DFT results

| Formula | Symmetry | Method | Result |
|---|---|---|---|
| Na₂CuHgCl₆ | No. 1 | r2SCAN+U+rVV10 | average atomic basin volume of sodium from Bader analysis 9.3 Å^3; average atomic basin volume of copper from Bader analysis 11.4 Å^3; average atomic basin volume of mercury from Bader analysis 21.2 Å^3; average atomic basin volume of chlorine from Bader analysis 30.7 Å^3 |
| Bi₂ClF₅ | No. 71 | r2SCAN shifted to the HSE06 gap with spin–orbit coupling | threshold energy for direct absorption of 1 per micrometer 4.10 eV; calculated energy difference ΔE (absorption onset minus band gap) 0.02 eV; threshold energy for direct absorption of 10 per micrometer 4.38 eV; optical absorption coefficient for vertical transitions at a wavelength of 589 nm 0.00 per μm; theoretical maximum power conversion efficiency of a 0.5 μm thick solar cell from direct absorption 0.0 % |
| Rb2ZrBr2Cl4 | I4/mmm | r2SCAN+rVV10 | energy separation between the two highest valence bands 0.00 eV |
| CsPaSe₂Cl | No. 11 | r2SCAN+rVV10 shifted to the HSE06 gap | index of refraction at 589 nm for light polarized 13° from the c-axis 1.98; n(589 nm) at 25° from the a axis 2.11; refractive index along the b axis at 589 nm 2.25 |